A H–Mg defect pair ($\mathrm{H_{i}}$–$\mathrm{Mg_{Si}}$) in low quartz (SiO$_2$) (M$_{tot}$ = 1 μ_B at q = -2, M$_{tot}$ = 0 μ_B at q = -3) was studied in r2SCAN (remark: one charge is never the lowest (negative U); the pair isn't bound at some charges; an unsure charge correction; this method missed its lab check), where its transition level above valence band (-2/-3) equals 5.40 eV and its transition level below conduction band (-2/-3) equals 1.21 eV.
Se-substitutional Al in freestanding ML 2H-WSe$_2$ was studied in r²SCAN+rVV10+SOC (remark: such values missed their lab check), where its transition level above valence band (-1/-2) equals 2.00 eV, its transition level below conduction band (-1/-2) equals -0.59 eV and its transition level relative to the vacuum level (-1/-2) equals -3.09 eV.
Within HSE06, an interstitial Ru atom ($\mathrm{Ru_{i}}$) in hexagonal GeO$_2$ (remark: a lower state may be missing; less sure for a partly filled d or f shell; the host's gap may be too narrow; this method missed its lab check) is found to have a transition level above valence band (+3/+2) of 2.15 eV and a transition level below conduction band (+3/+2) of 3.70 eV.
Within HSE06, free-standing 1T-SnS$_2$ monolayer with C at the S site (remark: such values missed their lab check) is found to have a transition level above valence band (0/-1) of 1.87 eV, a transition level below conduction band (0/-1) of 0.65 eV and a transition level relative to the vacuum level (0/-1) of -5.57 eV.
Ti-site La (LaTi) in anatase TiO$_2$ in #141 was studied in r²SCAN with HSE06 band edges (remark: less sure for a partly filled d or f shell; the host's gap is unsure; this method missed its lab check), where its transition level above valence band (+3/-1) equals 1.07 eV and its transition level below conduction band (+3/-1) equals 2.56 eV.
N-site Cl (ClN) in wurtzite AlN (global-minimum configuration found for each charge state) was studied in r2SCAN (remark: not checked against measurements), where its transition level above valence band (+2/+1) equals 4.04 eV, its pressure coefficient of the transition level's height above the valence band (+2/+1) equals 13 meV/GPa and its pressure coefficient of the transition level's depth below the conduction band (+2/+1) equals 30 meV/GPa.
An interstitial Ru atom ($\mathrm{Ru_{i}}$) in diamond cubic Si in #227 was studied in r²SCAN with HSE06 band edges (remark: a lower state may be missing; less sure for a partly filled d or f shell), where its transition level above valence band (+1/0) equals 0.28 eV and its transition level below conduction band (+1/0) equals 0.87 eV. In experiments on Si (Fd-3m), the defect level above the valence band is 0.26 eV (for Ru, donor, probably interstitial, activation energy) and the defect level above the valence band is 0.26 eV (single crystal, for Ru, donor, interstitial, DLTS).
Within DD-PBE0 on r²SCAN geometries, a-SiOₓ with x = 1.75 and one extra Cu atom (ensemble mean over amorphous models, lowest-energy site in each) (remark: not checked against measurements; the glass is a bond-switching model) is found to have a transition level above valence band (+1/0) of 5.04 eV and a transition level above valence band (0/-1) of 5.23 eV.
A N–N defect pair ($\mathrm{N_{i}}$–$\mathrm{N_{i}}$) in baddeleyite-type HfO$_2$ (global-minimum configuration found for each charge state) was studied in DD-r²SCAN (remark: not checked against measurements), where its transition level above valence band (+4/+2) equals 1.41 eV, its pressure coefficient of the transition level's height above the valence band (+4/+2) equals 15 meV/GPa and its pressure coefficient of the transition level's depth below the conduction band (+4/+2) equals -7 meV/GPa.
Within HISS, Si-site Mn (MnSi) in 4H-SiC (Si_h site, net magnetic moment 4 μB when the charge is -1 and 5 μB when it is -2) (remark: this method missed its lab check) is found to have a transition level above valence band (-1/-2) of 2.21 eV and a transition level below conduction band (-1/-2) of 1.47 eV.
adjacent Mo and Te vacancies in a freestanding 2H-MoTe$_2$ monolayer was studied in dielectric-dependent range-separated hybrid r²SCAN (remark: such values missed their lab check), where its transition level above valence band (-1/-2) equals 1.67 eV, its transition level below conduction band (-1/-2) equals 0.23 eV and its transition level relative to the vacuum level (-1/-2) equals -3.73 eV.
Hf-site Au (AuHf) in monoclinic Hf1 O4 Zr1 in #7 (chemically ordered alloy, most stable configuration at every charge state) was studied in DD-r²SCAN (remark: not checked against measurements), where its transition level above valence band (+1/0) equals 1.56 eV, its pressure coefficient of the transition level's height above the valence band (+1/0) equals -9 meV/GPa and its pressure coefficient of the transition level's depth below the conduction band (+1/0) equals 23 meV/GPa.